Task: estimate the RPBE//r²SCAN+rVV10 result for the reaction Zr* + 4 F* + Ga(NMe2)3(g) → Zr vacancy + ZrF3(NMe2)(g) + GaF(NMe2)2(g) at a top Zr atom (originally bonded to 6 F) on β-ZrF4(-111) (1.80 nm² cell) (remark: r2SCAN+rVV10 missed its lab check on which materials etch).
Answer: overall reaction energy per atom removed 0.81 eV

Task: estimate the rev-vdW-DF2 result for the C2H5* + O* → CH3CH* + OH* step on the (111) surface of Ni.
Answer: C-H distance in the transition state (breaking bond) 1.44 Å, H-O distance in the transition state (forming bond) 1.30 Å, magnitude of the transition state's imaginary frequency (rigid slab) 1590 cm-1, net Bader charge on the adsorbate in the transition state -0.98 e and zero-point correction to the forward barrier -0.15 eV